First-principles data

r2SCAN gives IrRh<sub>2</sub>Ni in C2/m, No. 12 a size of the spin moment per nickel atom with spin-orbit interaction included of 0.60 μB.
r²SCAN+U predicts that UPb<sub>2</sub>F<sub>8</sub> in I4/mmm, No. 139 has a size of the spin moment per uranium atom with spin-orbit interaction included of 1.63 μB and a net spin moment μ<sub>S</sub> from a spin-orbit calculation of 1.91 μB per formula unit.
r2SCAN gives MgTi2Pt3 in P4/mmm a size of the spin moment per titanium atom with spin-orbit interaction included of 0.57 μB.
r²SCAN+U gives ReU<sub>3</sub>Cs<sub>2</sub>O<sub>12</sub> in R-3m, No. 166 a size of the spin moment per uranium atom with spin-orbit interaction included of 0.83 μB.
r2SCAN predicts that Pt<sub>2</sub>MnLa in R-3m, No. 166 has a size of the spin moment per manganese atom with spin-orbit interaction included of 3.99 μB.
r2SCAN gives Ta<sub>2</sub>AmO<sub>7</sub> in C2/m, No. 12 a size of the spin moment per americium atom with spin-orbit interaction included of 4.62 μB and a net spin moment μ<sub>S</sub> from a spin-orbit calculation of 4.83 μB per formula unit.
r2SCAN predicts that RbKNpF6 in P-31c has a size of the spin moment per neptunium atom with spin-orbit interaction included of 2.45 μB.
r2SCAN gives Pt<sub>4</sub>MnLa<sub>2</sub>Ge<sub>3</sub> in P-4m2, No. 115 a size of the spin moment per manganese atom with spin-orbit interaction included of 3.91 μB.